Computed values

harmonic transition-state theory on r2SCAN+rVV10//rev-vdW-DF2 gives the reaction AlF2I* → AlF2* + I* on Al/Ni-terminated NiAl(110) (remark: the same calculation in rev-vdW-DF2 missed its lab check on barriers) a lg(k_rev/s⁻¹) at 300 °C, site-normalised, unit coverages of 9.7 and a log₁₀ of the surface reaction probability per collision from the gas phase at 300 °C of 0.0.
harmonic transition-state theory on r2SCAN+rVV10//rev-vdW-DF2 predicts that the surface reaction SiBrCH3_ads → CH3_ads + SiBr_ads over Mo(110) (remark: the same calculation in rev-vdW-DF2 missed its lab check on barriers; a reactant or product has no intact minimum) has a lg(k_rev/s⁻¹) at 300 °C, site-normalised, unit coverages of 2.0.
harmonic transition-state theory on optB88-vdW//rev-vdW-DF2 gives the reaction CH2CNCH2* → CH2N* + CH2C* on Al-terminated θ-CuAl2(001) (remark: the same calculation in rev-vdW-DF2 missed its lab check on barriers; the barrier may be too low, as DFT didn't follow the whole path) a lg(k_rev/s⁻¹) at 300 °C, site-normalised, unit coverages of 2.9.
harmonic transition-state theory on RPBE//rev-vdW-DF2 predicts that SiCl3F_ad → SiCl2F_ad + Cl_ad on PtSi (011) (Si-terminated, axes b < a < c) has a lg(k_rev/s⁻¹) at 300 °C, site-normalised, unit coverages of -4.8 and a log₁₀ of the surface reaction probability per collision from the gas phase at 300 °C of -12.0.